Simulation summary

When an N atom (bonded to 2 C and Zr; one of 2 alike) of intact adsorbed Zr(NEtMe)4 on clean monoclinic ZrO2(-111) surface (0.75 nm⁻² coverage) is calculated with PBEsol ΔSCF on r2SCAN+rVV10 geometries (remark: not checked against measurements), the core-level N 1s binding-energy shift (relative to N bonded to 2 C and Zr in gaseous Zr(NEtMe)4) is -0.46 eV.